Computed values

| Crystal | Case | Method | Remark | Result |
|---|---|---|---|---|
| gas-phase reaction Ba(iPr-fmd)2 → Ba(iPr-fmd) + iPr-fmd | iPr-fmd: N,N'-diisopropylformamidinato | ωB97M(2)//PBE0-D3(BJ) | not checked against measurements | reaction enthalpy for bond cleavage at 298 K 403.4 kJ mol⁻¹ |
| the gas-phase reaction HfCl2(NMe2)2 → HfCl2(NMe2) + NMe2 | - | PBE0-D3(BJ) | not checked against measurements | reaction enthalpy for bond cleavage at 298 K 382.5 kJ mol⁻¹; entropy of reaction at 298 K and 1 bar 182 J/(mol K) |
| gas-phase reaction Mo(OMe)5 → Mo(OMe)4 + OMe | - | ωB97M-V//PBE0-D3(BJ) | not checked against measurements; a ground state's spin is unsure | reaction enthalpy for bond cleavage at 298 K 288.3 kJ mol⁻¹; Gibbs energy change on reaction at 298 K and 1 bar 240 kJ mol⁻¹; Gibbs energy change on reaction at 500 K and 1 bar 208 kJ mol⁻¹; Gibbs energy change on reaction at 700 K and 1 bar 178 kJ mol⁻¹ |
| gas-phase reaction Hf(NMe2)4(OH2) → Hf(NMe2)4 + H2O | - | PBE0-D3(BJ) | not checked against measurements; a species has a lower, rearranged form | reaction enthalpy for bond cleavage at 298 K 27.4 kJ mol⁻¹; entropy of reaction at 298 K and 1 bar 149 J/(mol K) |
| gas-phase reaction AlHMe2 → AlHMe + Me | - | CCSD(T)//PBE0-D3(BJ) | not checked against measurements | reaction enthalpy for bond cleavage at 298 K 343.5 kJ mol⁻¹ |
| gas-phase reaction SnCl2(NMe2)2 → SnCl2(NMe2) + NMe2 | - | PBE0-D3(BJ) | not checked against measurements | reaction enthalpy for bond cleavage at 298 K 196.7 kJ mol⁻¹; entropy of reaction at 298 K and 1 bar 214 J/(mol K) |
| gas-phase reaction Zn(allyl)2 → Zn(allyl) + allyl | - | ωB97M(2)//PBE0-D3(BJ) | not checked against measurements | reaction enthalpy for bond cleavage at 298 K 240.1 kJ mol⁻¹ |
| gas-phase reaction BCl(OiPr)2 → BCl(OiPr) + OiPr | - | PBE0-D3(BJ) | not checked against measurements | reaction enthalpy for bond cleavage at 298 K 542.0 kJ mol⁻¹; entropy of reaction at 298 K and 1 bar 200 J/(mol K) |
| gas-phase reaction SnH2(NHMe2) → SnH2 + HNMe2 | - | PBE0-D3(BJ) | not checked against measurements | reaction enthalpy for bond cleavage at 298 K 106.4 kJ mol⁻¹; entropy of reaction at 298 K and 1 bar 149 J/(mol K) |
| gas-phase reaction Rh(CO)3 → Rh(CO)2 + CO | - | ωB97M(2)//PBE0-D3(BJ) | not checked against measurements | reaction enthalpy for bond cleavage at 298 K 139.8 kJ mol⁻¹ |
| gas-phase reaction VHCl3 → VCl3 + H | - | ωB97M(2)//PBE0-D3(BJ) | not checked against measurements | reaction enthalpy for bond cleavage at 298 K 186.9 kJ mol⁻¹ |
| gas-phase reaction V(NtBu)I3 → V(NtBu)I2 + I | - | CCSD(T)//PBE0-D3(BJ) | the program warned about an electronic state | reaction enthalpy for bond cleavage at 298 K 221.8 kJ mol⁻¹ |